DFT results

formula, space group, method, result
Fr2LiTlCl6, "Fm-3m, no. 225", r²SCAN+rVV10, density-of-states mass of conduction electrons 0.48 m_e; effective density of states for electrons at T = 300 K 8.3e+18 per cm³; energy separation between the two lowest conduction bands 4.59 eV; hole effective mass m_h* 2.8 m_e; valence-band density-of-states effective mass 10 m_e; effective density of states for holes at T = 300 K 7.9e+20 per cm³
Na3Rh3PuS8, "R-3m, no. 166", r²SCAN, density-of-states mass of conduction electrons 1.0 m_e; effective density of states for electrons at T = 300 K 2.7e+19 per cm³; energy distance to the next-lowest conduction band with the same spin orientation 0.07 eV; hole effective mass m_h* 8.9 m_e; valence-band density-of-states effective mass 6.9 m_e; effective density of states for holes at T = 300 K 4.6e+20 per cm³
BaY2S4, "Cmcm, no. 63", r²SCAN+rVV10, density-of-states mass of conduction electrons 0.57 m_e; effective density of states for electrons at T = 300 K 1.1e+19 per cm³; energy separation between the two lowest conduction bands 0.20 eV; hole effective mass m_h* 1.5 m_e; valence-band density-of-states effective mass 1.6 m_e; effective density of states for holes at T = 300 K 5.2e+19 per cm³
Cs2GaSb2, "Pnma, no. 62", r²SCAN+rVV10, density-of-states mass of conduction electrons 1.1 m_e; effective density of states for electrons at T = 300 K 2.9e+19 per cm³; energy separation between the two lowest conduction bands 0.02 eV; hole effective mass m_h* 1.3 m_e; valence-band density-of-states effective mass 2.4 m_e; effective density of states for holes at T = 300 K 9.1e+19 per cm³
Li3Ce2YSe6, C2/m, r²SCAN, density-of-states mass of conduction electrons 1.7 m_e; effective density of states for electrons at T = 300 K 5.5e+19 per cm³; energy distance to the next-lowest conduction band with the same spin orientation 0.07 eV; valence-band density-of-states effective mass 36 m_e; effective density of states for holes at T = 300 K 5.4e+21 per cm³; E(VB) − E(VB−1) in the spin channel of the valence-band maximum 1.32 eV
BiNi2ScO6, "R3, no. 146", r²SCAN+U, density-of-states mass of conduction electrons 0.53 m_e; effective density of states for electrons at T = 300 K 9.8e+18 per cm³; energy distance to the next-lowest conduction band with the same spin orientation 2.68 eV; opposite-spin CB edge relative to the overall CB minimum 0.00 eV; hole effective mass m_h* 5.1 m_e; valence-band density-of-states effective mass 13 m_e
AgCuS, "Cmcm, no. 63", r²SCAN, density-of-states mass of conduction electrons 1.0 m_e; effective density of states for electrons at T = 300 K 2.6e+19 per cm³; energy separation between the two lowest conduction bands 0.92 eV; hole effective mass m_h* 0.52 m_e; valence-band density-of-states effective mass 0.74 m_e; effective density of states for holes at T = 300 K 1.6e+19 per cm³
LiScTeS4, Imma, r²SCAN, density-of-states mass of conduction electrons 0.60 m_e; effective density of states for electrons at T = 300 K 1.2e+19 per cm³; energy separation between the two lowest conduction bands 0.82 eV; hole effective mass m_h* 0.46 m_e; valence-band density-of-states effective mass 0.51 m_e; effective density of states for holes at T = 300 K 9.1e+18 per cm³